crystal & symmetry & case & theory & remark & ¹⁷O quadrupole coupling constant [MHz] \\
\hline
HfO2 & Pca21 & Si on Hf's site next to a vacancy of O, charge +1, spin 1/2, on the O site with 4 Hf at a mean 2.18 Å, about C1 symmetry, nucleus: O with 4 Hf at 2.12 to 2.32 Å, 4.11 Å from the atom with the most spin & PBEsol on HSE06 geometries & the electron may be partly the host's own; the sign means little, as η is near 1 & -1.09 \\